According to LDA, perovskite BaTiO₃:Na,Ta (4 Na_Ba + 4 Ta_Ti per 8 f.u.) (disorder modeled by one quasirandom supercell at zero stress) (remark: not checked against measurements) has an energy measured from the phase-separated perovskites 0.5 BaTiO₃ + 0.5 NaTaO₃ of 143.6 meV per formula unit.